Simulation summary

SnIn₂ZnN₄ in I4̄ | HSE06 | theoretical band gap 0.80 eV